Task: estimate the r2SCAN+rVV10 result for SnGeSi (space group I4̄m2).
Answer: calculated widest gap near the Fermi level 0.432 eV and calculated gap between filled and empty levels 0.432 eV

Q: What does r2SCAN meta-GGA give for the (010) face of LiPoO₂Br (space group P2₁/m) (8.2 Å film)?
A: The electron affinity is 3.48 eV.

Q: What does HSE06 hybrid DFT give for a (101) film of ZnCaBa₄ (about 8 Å thick (on the ordered crystal's own axes))?
A: The calculated band gap is 0.00 eV.

Task: estimate the r2SCAN meta-GGA result for selenium-site tellurium in SnAg₂BaS₂Se₂ (space group C2) (1 in 8).
Answer: lattice constant a 10.90 Å, lattice constant b 7.435 Å, lattice constant c 7.037 Å, mean distance from the doped site to its 2 nearest neighbours 2.707 Å and change in volume per atom 1.434 %